DFT results

Compound  Symmetry  Case  Theory  Remark  Shortest distance from Se to its first shell of neighbours [Å]  Longest distance from Se to its first shell of neighbours [Å]
BiSSb<sub>3</sub>Se<sub>2</sub>Te<sub>3</sub>  Cm  -  PBE+D3(BJ)  -  2.750  2.883
CdPbSeTe  R3m  [0001] axis strained by +1.6%, remaining dimensions unchanged  r2SCAN  doubtful  2.875  3.156